DFT results

Calculations on monoclinic ordered Al0.5In0.5GaNAs (Pm) (ε_biax = +4.5% in the (001) plane, all other strains zero) with PBEsol+D3(BJ) yield a D(E) averaged from about 0.2 eV below to about 0.2 eV above E_F of 0.029 states/eV per atom.
Calculations on Mg2GaBiO6 (R3) with SevenNet-l3i5 (machine-learned potential) yield an elastic stiffness c44 of 62.43 GPa, a Poisson's ratio (Voigt–Reuss–Hill average) of 0.298, a polycrystalline longitudinal sound velocity of 6.151 km/s, a transverse acoustic velocity v_T in polycrystalline form of 3.297 km/s and an elastic-constant Debye temperature T_D of 486.3 K.
Calculations on CaSn2As (P4/mmm) with MACE-MPA-0 (machine-learned potential) yield a Voigt–Reuss–Hill shear modulus of 13.16 GPa, an E_VRH of 35.99 GPa, an elastic stiffness c11 of 70.32 GPa, an elastic stiffness c12 of 41.82 GPa, an elastic stiffness c13 of 33.91 GPa and an elastic stiffness c33 of 54.60 GPa.
Calculations on rhombohedral RbLaO2 (R3m) with DFT-LDA yield an average electron effective mass of 0.49 mₑ.